{"formula": "tungstenite (tungsten disulphide)", "sg": "#194", "case": "-0.75% uniaxial strain along [11-20]", "xc": "rVV10", "remark": "doubtful", "electron band mass [m_0]": 0.55}
{"formula": "Al8AsPSb6", "sg": "Amm2", "case": "+1.8% shear strain between [001] and [100]", "xc": "PBEsol", "electron band mass [m_0]": 0.18}
{"formula": "germanium(II) sulfide (GeS)", "case": "freestanding sheet, +2.4% biaxial strain in its plane", "xc": "PBE", "remark": "doubtful: it relaxed to a cell whose proportions differ from the given one's by over 8%", "electron band mass [m_0]": 0.34}
{"formula": "2H-tungsten(IV) selenide", "case": "-3% biaxial strain in the (0001) plane", "xc": "PBE+D3(BJ)", "electron band mass [m_0]": 0.37}
{"formula": "GeSiC2", "sg": "#115", "case": "-1.5% biaxial strain in the (001) plane", "xc": "PBE", "electron band mass [m_0]": 0.31}
{"formula": "AuLa4LiO8", "sg": "#65", "case": "+3% uniaxial strain along [001]", "xc": "PBEsol", "electron band mass [m_0]": 1.21}
{"formula": "Sn2GeSiO8", "sg": "#6", "case": "-1.5% biaxial strain in the (001) plane", "xc": "LDA", "electron band mass [m_0]": 0.26}
{"formula": "GaScYN3", "sg": "#156", "case": "+2% uniaxial strain along [11-20]", "xc": "PBEsol", "remark": "doubtful", "electron band mass [m_0]": 0.34}
{"formula": "Mo4Se3S5", "sg": "#8", "case": "-1.2% biaxial strain in the (100) plane", "xc": "LDA", "remark": "doubtful", "electron band mass [m_0]": 0.56}
{"formula": "CaMg4O5", "sg": "#71", "xc": "LDA", "electron band mass [m_0]": 0.37}
{"formula": "AlB5N3Sb3", "sg": "C2", "xc": "PBE+D3(BJ)", "electron band mass [m_0]": 0.56}
{"formula": "K2CrO4", "sg": "Cmcm", "xc": "LDA+U", "remark": "doubtful", "electron band mass [m_0]": 5.37}